Simulation summary

Within SevenNet-l3i5 (machine-learned potential), Co6 Mo1 Nb1 in P4/mmm is found to have a bulk modulus of 211 GPa.
Al5 Ni1 Ru4 in C2/m (cell parameters taken from Ru4NiSi5) was studied in SevenNet-l3i5 (machine-learned potential), where its bulk modulus equals 259 GPa.
Rb1 Sc2 Se4 Tl1 in P-6m2 (cell parameters taken from RbTlSc2S4) was studied in SevenNet-0 (machine-learned potential), where its bulk modulus equals 72 GPa.
Within HSE06+D3, Cl6 In1 Sc1 in C2 is found to have a bulk modulus of 13 GPa.
Al1 O6 Sc3 in R3 was studied in SevenNet-l3i5 (machine-learned potential), where its bulk modulus equals 178 GPa.
Al2 As1 In1 P2 in Imm2 was studied in PET-OMAD-S (machine-learned potential), where its bulk modulus equals 72 GPa.
Au1 Ti2 V1 in Ama2 was studied in PBEsol, where its bulk modulus equals 172 GPa.
C3 Ge5 Si7 Sn1 in R3m was studied in PBEsol, where its bulk modulus equals 95 GPa.
Within r2SCAN, Hf1 P1 Sb1 Zr1 in P-6m2 (cell parameters taken from HfZrAsP) is found to have a bulk modulus of 178 GPa.
Within PBEsol, Au1 Cu2 In2 Ni1 Ti2 in P-4m2 is found to have a bulk modulus of 147 GPa.
Se4 Sn1 Tl2 Zn1 in I-42m was studied in PBEsol, where its bulk modulus equals 31 GPa.
Within PBEsol, Cu1 O2 Pb1 in Cmmm (cell parameters taken from CaCuO2) is found to have a bulk modulus of 227 GPa.
Ta3TiMn8Ga4 in Pm-3m was studied in PET-OMat-S (machine-learned potential), where its bulk modulus equals 186 GPa.
Pt6 Y1 Zr1 in P4/mmm was studied in MACE-MPA-0 (machine-learned potential), where its bulk modulus equals 210 GPa.
Within PET-OMat-S (machine-learned potential), In3Ag2Co2Sb3 in P3m1 is found to have a bulk modulus of 65 GPa.
La2 P3 Pd4 in I-4m2 was studied in PBEsol, where its bulk modulus equals 138 GPa.
Within PET-OMat-S (machine-learned potential), Co3 Ir1 Ta2 in R-3m is found to have a bulk modulus of 245 GPa.
Within PBEsol, Al5 Gd3 O12 in Ia-3d is found to have a bulk modulus of 178 GPa.
Within r2SCAN, NaCl-type NpN (remark: doubtful) is found to have a bulk modulus of 172 GPa.
ordered Mg0.5Cd0.5S in P-4m2 (cell parameters taken from MgCdSe2) was studied in PBEsol, where its bulk modulus equals 31 GPa.
Al1 In1 Si2 Te6 in P312 was studied in rev-vdW-DF2, where its bulk modulus equals 28 GPa.
Within PBEsol, Ag5 Lu4 Zr1 in P4/mmm (cell parameters taken from Sc4ZrAg5) is found to have a bulk modulus of 130 GPa.
Within rVV10, C4H6N2Se3 in P2_1/c is found to have a bulk modulus of 12 GPa.
Within r2SCAN, Ag2 Mn1 S1 Se3 Si1 in Cm is found to have a bulk modulus of 57 GPa.
In1 O3 Sn1 in P-31m was studied in r2SCAN, where its bulk modulus equals 92 GPa.
Bi1 Nb2 O6 in C2/m was studied in MACE-MPA-0 (machine-learned potential), where its bulk modulus equals 93 GPa.
CdHg2ZnTe4 in R3m was studied in vdW-DF2, where its bulk modulus equals 28 GPa.
Ca1 La1 Te4 Y2 in Imma (Imma atomic arrangement with 62% mixed pairs) was studied in PET-OMat-S (machine-learned potential), where its bulk modulus equals 52 GPa.
MnFe5PtCo in Amm2 was studied in MACE-MPA-0 (machine-learned potential), where its bulk modulus equals 178 GPa.
Ge6 Si5 Sn3 in R3m was studied in PET-MAD-S 1.6 (machine-learned potential), where its bulk modulus equals 64 GPa.
Cd1 Mn1 S1 Se1 in Pmm2 was studied in SevenNet-l3i5 (machine-learned potential), where its bulk modulus equals 48 GPa.
Al3 Co1 Y3 Zn2 in P-62m was studied in SevenNet-l3i5 (machine-learned potential), where its bulk modulus equals 74 GPa.